Q: What does HSE06+D3(BJ) give for a 2D sheet of WSSe (#6) (number of layers: 4) (remark: doubtful)?
A: The ionization potential is 5.4 eV.